Simulation summary

Compound & Symmetry & System & Method & Remark & Result \\
\hline
amorphous Al₂O₃ film on amorphous InGaZnO₄ & - & Al atom (bonded to 4 O at 1.70 to 1.79 Å; 2.1 Å from the defect's centre; 0.2 Å into the amorphous InGaZnO4 from the interface) at an O vacancy (charge +2; 0.2 Å into the amorphous InGaZnO4 from the interface) in a stack & r²SCAN ΔSCF on HSE06 geometries & atoms' shifts narrowly missed their lab check; one small model of the interface; includes a wider rearrangement of the stack; the frozen core made Al's shifts 12% off in test molecules; the band offset between the layers probably has the wrong sign & core-level shift (CLS) of Al 2p from its mean binding energy inside the pristine (defect-free) amorphous Al₂O₃ -0.54 eV \\
amorphous Al₂O₃ film on amorphous InGaZn₄O₇ & - & Al atom (bonded to 4 O at 1.68 to 1.77 Å; 3.4 Å from the defect's centre; 1.5 Å into the amorphous Al2O3 from the interface) at In on Al's site (charge 0; 0.9 Å into the amorphous Al2O3 from the interface) in a stack & PBEsol ΔSCF on HSE06 geometries & atoms' shifts narrowly missed their lab check; one small model of the interface; the frozen core made Al's shifts 12% off in test molecules & core-level shift (CLS) of Al 2p from its mean binding energy inside the pristine (defect-free) amorphous Al₂O₃ -1.22 eV; initial-state component of the Al 2p binding-energy shift, referenced to the average peak position inside the pristine a-Al₂O₃ -1.14 eV; core-hole relaxation contribution to the Al 2p chemical shift vs. the defect-free a-Al₂O₃ interior average -0.08 eV \\
monoclinic ZrO2 & P21/c & Al on Zr's site next to Ca on Zr's site, charge -3, atom: Al with 6 O at 1.83 to 2.12 Å, part of the defect & PBEsol ΔSCF on r²SCAN geometries & such values missed their lab check, which had only other elements & Al 2p core-level binding energy shift relative to substitutional Al on the Zr site in charge state -1 -0.57 eV \\
corundum (alumina) & - & Si–C defect pair (Si_{Al}–C_{Al}), charge 0, atom: Al with 6 O at 1.86 to 2.19 Å and 1 C at 2.10 Å, 2.1 Å from the defect & HSE06 ΔSCF on r²SCAN geometries & such values missed their lab check, which had only other elements & Al 2p BE shift vs. pristine crystal -0.12 eV \\
wurtzite aluminum nitride & P6₃mc & vacancy–Zn defect pair (v_{N}–Zn_{Al}), charge -2, atom: Al with 3 N at 1.90 to 1.94 Å and 1 Zn at 2.62 Å, 1.9 Å from the defect & PBEsol ΔSCF on r²SCAN geometries & such values missed their lab check, which had only other elements & Al 2p BE shift vs. pristine crystal -1.62 eV \\
Al₂O₃ on (0001) 4H-SiC & - & Al atom (bonded to 3 O at 1.77 to 2.17 Å and 1 C at 1.91 Å; 2.1 Å from the defect's centre; 0.9 Å into the amorphous Al2O3 from the interface at the C face (000-1) of 4H-SiC) at an O vacancy (charge +2; 1.8 Å into the amorphous Al2O3 from the interface at the C face (000-1) of 4H-SiC) in a stack & HSE06 ΔSCF & atoms' shifts narrowly missed their lab check; one small model of the interface; includes a wider rearrangement of the stack; atoms move off their sites; the frozen core made Al's shifts 12% off in test molecules & core-level shift (CLS) of Al 2p from its mean binding energy inside the pristine (defect-free) amorphous Al₂O₃ 0.71 eV \\
(001)-oriented monoclinic HfO₂ between (001)-oriented Ti₃AlC electrodes & - & Al atom (bonded to 1 F at 1.90 Å and 8 Ti at 2.65 to 3.16 Å; bonded to the added F; 4.1 Å into the electrode from the electrode's outer plane) at interstitial F (4.1 Å into the electrode from the electrode's outer plane) in a stack & LAK ΔSCF on r²SCAN geometries & atoms' shifts narrowly missed their lab check; one small model of the interface; the stack's own moments are left out; the frozen core made Al's shifts 12% off in test molecules & Al 2p XPS chemical shift from the mean line of the electrode interior in the defect-free stack 0.74 eV \\
W(110)/a-Al₂O₃/W(110) (+6.2 O/nm²) & - & Al atom (bonded to 6 O at 1.76 to 2.17 Å; bonded to the added O; 3.6 Å into the amorphous Al2O3 from the electrode's outer plane) at interstitial O (1.4 Å outside the electrode's outer plane) in a stack & LAK ΔSCF on r²SCAN geometries & atoms' shifts narrowly missed their lab check; one small model of the interface; the stack has a lower, rebuilt form; the frozen core made Al's shifts 12% off in test molecules & Al 2p binding energy shift with respect to the same atom without the defect -0.15 eV \\
amorphous Al₂O₃ film on amorphous SiO₂ & - & Al atom (bonded to 4 O at 1.68 to 1.82 Å; 2.3 Å from the defect's centre; 1.1 Å into the amorphous Al2O3 from the interface) at an O vacancy with added H (charge +3; 0.6 Å into the amorphous Al2O3 from the interface) in a stack & PBEsol ΔSCF on HSE06 geometries & atoms' shifts narrowly missed their lab check; one small model of the interface; includes a wider rearrangement of the stack; atoms move off their sites; the passivant doesn't stay bonded at the defect; the frozen core made Al's shifts 12% off in test molecules & Al 2p binding energy shift with respect to the same atom without the defect 1.97 eV; Al 2p ΔBE, initial-state part (with defect minus without, same atom) 1.94 eV; final-state contribution to the Al 2p core-level shift relative to the same atom without the defect 0.03 eV \\
cubic aluminum arsenide & - & H–Te defect pair (Hᵢ–Te_{As}), charge 0, atom: Al with 1 H at 1.67 Å, 3 As at 2.43 Å and 1 Te at 3.13 Å, 1.7 Å from the defect & HSE06 ΔSCF on r²SCAN geometries & such values missed their lab check, which had only other elements; one k-point can split like atoms by about 0.3 eV & Al 2p BE shift vs. pristine crystal -0.35 eV \\
amorphous Al₂O₃ film on amorphous InGa₃Zn₂O₈ & - & Al atom (bonded to 5 O at 1.76 to 2.04 Å; 2.2 Å from the defect's centre; 2.5 Å into the amorphous Al2O3 from the interface) at an O vacancy (charge +2; 1.9 Å into the amorphous Al2O3 from the interface) in a stack & HSE06 ΔSCF & atoms' shifts narrowly missed their lab check; one small model of the interface; the frozen core made Al's shifts 12% off in test molecules & core-level shift (CLS) of Al 2p from its mean binding energy inside the pristine (defect-free) amorphous Al₂O₃ 1.45 eV \\
h-boron nitride & P6₃/mmc & N–Al defect pair (N_{B}–Al_{B}), at the measured lattice, charge +2, atom: Al with 4 N at 1.74 to 1.99 Å, part of the defect & HSE06 ΔSCF on r²SCAN geometries & such values missed their lab check, which had only other elements & Al 2p core-level binding energy shift relative to substitutional Al on the B site in charge state 0 2.60 eV \\